AuPd₄ [I4/mmm] | DFT-LDA | lowest zone-center optical phonon frequency (negative if imaginary) 108.9 1/cm
ZrCu₂Ge [Fm-3m] | WC | density of states within about 0.2 eV of the Fermi energy 0.384 states/eV per atom | average band velocity magnitude at E_F 5.353 10⁵ m/s
Mo₂GaC MAX phase | GGA-PBEsol | lowest zone-center optical phonon frequency (negative if imaginary) 80.65 1/cm
Pt2Mo-type VNi₂, +1.6% isotropic strain within the (010) plane | GGA-PBEsol | density of states within about 0.2 eV of the Fermi energy 0.872 states/eV per atom | average band velocity magnitude at E_F 3.308 10⁵ m/s | E(ε) − E(0) 3.565 meV/atom | mean biaxial stress (tension positive) 3.092 GPa